Simulation summary

With PBEsol, we obtain for the (100) surface of MnFe3Ni (space group I4mm) (9.7 Å film) a magnetization M of 1.93 μB/atom.
Calculations on Y2IrRh3Ge4 (space group P-4m2, #115) with HSE06 yield a density of states within about 0.4 eV of the Fermi energy of 0.312 states/eV per atom.
With r²SCAN, we obtain for the (100) surface of BaMgAu2Ga (space group I-4m2, #119) (4.4 Å film) an avg. NN distance r_NN of 2.716 angstrom, a film thickness measured between the outermost atomic centers of 3.152 angstrom and a minimum nearest-neighbour distance of 2.538 angstrom.
With r2SCAN-L, we obtain for B_C in Zr3V3C (space group Fd-3m, #227) (1 in 4) (remark: doubtful: it includes the strain energy of another functional's geometry) an energy of substitution of 1.20 eV.
Calculations on the (11-20) surface of MgTi4InN2 (space group P-6m2) (6.1 Å film) with r2SCAN+D3(BJ)-ATM (remark: doubtful: it includes the strain energy of another functional's geometry) yield a specific surface energy of 2.15 J/m2.
Calculations on the (001) surface of SrY2F8 (space group C2, #5) (5.1 Å film) with HSE06 yield an avg. NN distance r_NN of 2.201 angstrom, a film thickness measured between the outermost atomic centers of 5.203 angstrom and a minimum nearest-neighbour distance of 2.098 angstrom.
Calculations on the (11-20) surface of TaNi2P2 (space group P-3m1, #164) (14.6 Å film) with optB86b-vdW yield a density of states within about 0.2 eV of the Fermi energy of 0.565 states/eV per atom.
Calculations on a sheet of SbSe2 (space group C2/m) (2 layers) with HSE06+D3 yield an electron affinity χ of 3.91 eV.
Calculations on the (110) surface of BaPt2Sb2 (space group C2/m, #12) (4.8 Å film) with r2SCAN+rVV10+SOC (remark: doubtful: it includes the strain energy of another functional's geometry) yield a specific surface energy of 0.74 J/m2.
Calculations on Cs2AgCuO4 (space group Amm2) with r2SCAN+rVV10 (remark: doubtful) yield a harmonic mean of the directional hole effective masses of 2.258 m_0.
With SevenNet-0 (machine-learned potential), we obtain for the (10-10) surface of RhNiP (space group P-62m, #189) (15.3 Å film) a specific surface energy of 0.99 J/m2.
With HSE06+D3(BJ), we obtain for P substituting for S (site 7 of 10) in Ta3NbMoS10 (space group Cm) (1 in 30) (remark: doubtful: the average over energy may be far from the value at the Fermi level itself, and can even change the other way) a density of states within about 0.4 eV of the Fermi energy of 0.423 states/eV per atom.
With vdW-DF3-opt2, we obtain for YPdBi2 (space group P4/nmm, #129) (remark: doubtful: it includes the strain energy of another functional's geometry) an E_f of -0.66 eV per atom.
Calculations on As_Sb (4-fold site) in Sr2Ag4BiSb3 (space group C222, #21) (1 in 9) with r2SCAN+D3(BJ)-ATM (remark: doubtful) yield a density of states within about 0.4 eV of the Fermi energy of 0.231 states/eV per atom.
Calculations on a neutral Sb vacancy in TiMn2Sb (space group Fm-3m) (32-atom cell, from the pure elements) with PBEsol yield an E_form of 4.02 eV.
Calculations on Hf3Sn2S3Se7 (space group P3m1, #156) with HSE06+D3(BJ) yield a theoretical largest eigenvalue gap in the neighborhood of the Fermi level of 1.272 eV and a theoretical energy gap between occupied and unoccupied states of 1.272 eV.
With HSE06, we obtain for La6CO5 (space group C2/m, #12) a theoretical band gap E_g of 0.00 eV.
With LDA, we obtain for the (110) surface of Co2Si (space group Pnma) (8.8 Å film) (remark: doubtful: it includes the strain energy of another functional's geometry) a specific surface energy of 3.32 J/m2.
With r²SCAN, we obtain for neutral V_Mg (site 3 of 5) in Mg15Si (space group P-6m2, #187) (48-atom cell, Si-rich) an E_form of 0.84 eV.
With HSE06, we obtain for the (110) surface of NaSrAs (space group F-43m, #216) (10.1 Å film) an avg. NN distance r_NN of 3.038 angstrom, a film thickness measured between the outermost atomic centers of 7.515 angstrom and a minimum nearest-neighbour distance of 3.009 angstrom.
Calculations on YTaGe (space group P4/nmm, #129) with SevenNet-0 (machine-learned potential) yield an elastic stiffness c44 of 28.63 GPa, a Hill-averaged Poisson ratio of 0.399, a longitudinal sound velocity v_l (polycrystalline) of 3.505 km/s, a v_t (polycrystal) of 1.437 km/s and a Θ_D (elastic) of 174.9 K.
With PET-OMat-S (machine-learned potential), we obtain for MgScCu2 (space group Fm-3m, #225) an average volume per atom of 16.3 A^3/atom.
With r2SCAN+rVV10, we obtain for B_S in sulfuric anhydride (space group P21/c, #14) (1 in 8) a total spin moment m_s of the cell of 3 μB and a largest on-site spin moment of 1.074 μB.
Calculations on RuCu8 (space group I4/mmm, #139) with r²SCAN yield a bulk modulus B_0 of 176 GPa.
With HSE12, we obtain for the (100) surface of PbTe3 (space group P4/nmm, #129) (8.9 Å film) (remark: doubtful: it includes the strain energy of another functional's geometry) a specific surface energy of 0.10 J/m2.
Calculations on the (0001) surface of PtPd3Bi8 (space group R-3, #148) (7.8 Å film) with HSE06 yield a WF of 4.15 eV.
With PBEsol, we obtain for a (100) film of VRhAs (about 12 Å thick, with Sb for the outermost As) (remark: doubtful) an avg. NN distance r_NN of 2.441 angstrom, a distance between the outermost atomic planes of 12.97 angstrom and a first-neighbor distance from a substitutional site to the film's host atoms of 2.583 angstrom.
Calculations on Hg substituting for Al in PtPdAl (space group Pnma) (1 in 8) with PBEsol yield a density of states within about 0.4 eV of the Fermi energy of 0.355 states/eV per atom.
Calculations on the (11-20) surface of lead(II) selenide (space group P63/mmc, #194) (4.2 Å film) with sX-LDA yield an ionization energy of 5.28 eV.
With r²SCAN, we obtain for Ba2SrWO6 (space group C2/m) a theoretical largest eigenvalue gap in the neighborhood of the Fermi level of 3.317 eV and a theoretical energy gap between occupied and unoccupied states of 3.317 eV.
Calculations on Fe_Ge (6-fold site) in post-titanite CaGe2O5 (1 in 8) with r2SCAN+rVV10 yield an energy of substitution of 1.79 eV.
Calculations on the (100) surface of Sc3Se (space group I-4, #82) (11.0 Å film) with HISS yield a WF of 2.90 eV.